Computed values

Formula	Theory	Remark	Hopping rate per path along the step edge, at its foot, at 25 °C [s⁻¹]	Hopping rate per path along the step edge, at its foot, at 100 °C [s⁻¹]	Hopping rate per path along the step edge, at its foot, at 250 °C [s⁻¹]	Hopping rate per path along the step edge, at its foot, at 400 °C [s⁻¹]
single Cu atom adsorbed at a close-packed step of Al(100)	transition-state theory on RPBE with r²SCAN+rVV10's prefactor	the same calculation in r2SCAN+rVV10 missed its lab check on barriers	3600	250000	3.1e+07	4.5e+08
isolated Au adatom at the B-type step (triangular microfacet) on Cu(111)	transition-state theory on PBEsol with r²SCAN+rVV10's prefactor	the same calculation in r2SCAN+rVV10 missed its lab check on barriers	37000	1.3e+06	6.9e+07	6.4e+08
isolated Ru adatom at the A step of stepped Rh(111) (square microfacet)	transition-state theory on PBEsol	the same calculation in r2SCAN+rVV10 missed its lab check on barriers; functionals disagree on its spin	0.0068	6.8	18000	1.4e+06
a single Ru adatom at a B step (with a triangular microfacet), with Si in every third site of its edge, of Ru(0001)	transition-state theory on PBEsol	the same calculation in r2SCAN+rVV10 missed its lab check on barriers; functionals disagree on its spin; the added element's arrangement is assumed	0.60	190	130000	5e+06
single Mo atom adsorbed at a close-packed step of Ir(100)	transition-state theory on r²SCAN+rVV10	this method missed its lab check on barriers	3.2e-07	0.0025	67	19000
one adsorbed Mo atom at a step along the close-packed direction of Mo(110) with an alternating Mo–Ag edge	transition-state theory on RPBE with r²SCAN+rVV10's prefactor	the same calculation in r2SCAN+rVV10 missed its lab check on barriers; the adatom is metastable, as it's lower once it enters or rearranges the surface; the added element's arrangement is assumed	0.069	35	42000	2.2e+06